DFT results

Au_6/TiO₂(110) (rutile, clean surface), lowest heaped or upright form by r2SCAN+rVV10 (remark: depends on the slab's thickness) -> minimum Au–Au distance within the cluster 2.59 Å, shortest adsorbate–O(surface) distance 2.42 Å, sum of the Bader charges of the cluster atoms 0.13 e, sum of the Hirshfeld spin moments of the cluster atoms 0.0 Bohr magnetons, metal–support adhesion energy of the whole cluster, with the free cluster held in its adsorbed shape (positive if bound) 2.64 eV
α-quartz SiO₂, oxygen divacancy, net spin 1 μB at charge +1 and 0 μB at charge 0, in a metastable form at charge +1 by DD-r2SCAN (remark: one charge is never the lowest (negative U); from an extrapolated curve; such barriers missed their lab check, and real ones can be far lower) -> classical hole capture barrier at charge 0 from the configuration coordinate diagram 0.36 eV